{"formula": "W3MoSe4Te4", "sg": "Cm", "xc": "rSCAN", "remark": "doubtful: it includes the strain energy of another functional's geometry", "ΔH_f [eV/atom]": -0.35}